| crystal | system | functional | remark | lowest eigenvalue of the elastic dipole tensor (positive for lattice expansion) [eV] | middle principal value of the elastic dipole tensor P<sub>ij</sub> (positive = expands the crystal) [eV] | maximum eigenvalue of the elastic dipole tensor P<sub>ij</sub> (positive = expansive) [eV] |
|---|---|---|---|---|---|---|
| C54-TiSi<sub>2</sub> | vanadium incorporated on the titanium sublattice complexed with a missing titanium atom, at the global minimum of its migration energy profile | RPBE | a rival form or path lies close; not checked against measurements | -9.5 | -7.1 | -5.1 |